Simulation summary

According to PBE, trigonal GaAuSe2 (P3m1, trigonal) has a density of states within about 0.2 eV of the Fermi energy of 0.263 states/eV per atom and a mean Fermi velocity ⟨vF⟩ of 3.585 10⁵ m/s.
At the PET-MAD-S 1.6 (machine-learned potential) level, orthorhombic Cu3AsSe2S2 (Cmm2, orthorhombic) shows an E_f of -0.05 eV atom⁻¹.
At the PBEsol level, hexagonal AuPt (P-6m2, hexagonal) (+0.75% (0001) biaxial strain) (remark: without LO-TO splitting) shows an ω_max(Γ) of 167 cm-1.
According to PBEsol, triclinic K4TeO5 (P-1, triclinic) has a mass per unit volume of 3.623 g/cc, an average distance from each atom to its closest neighbor of 2.218 Å, a cell length a of 6.388 Å, a b-axis length of 6.396 Å, a lattice constant c of 9.320 Å and an average first-shell bond length around the K site of 2.744 Å.